orthorhombic W3MoC4 (Amm2) (+2.25% [100] uniaxial strain, lateral dimensions fixed) was studied in MACE-MPA-0 (machine-learned potential), where its strain-induced change in total energy equals 11.59 meV per atom and its uniaxial stress σ (positive in tension) equals 15.68 GPa.

rhombohedral ZnSiN2 (zinc silicon nitride) (R3m) ((0001) biaxial strain, ε = -2%) was studied in optB88-vdW, where its theoretical direct band gap equals 0.909 eV.